Computed values

compound; space group; functional; remark; energy of mixing from PbSnSeTe and PbSnSTe in the P2/m structure [meV/atom]
Pb₂Sn₂SeSTe₂; P2/m; HSE06; doubtful: it includes the strain energy of another functional's geometry; 5.716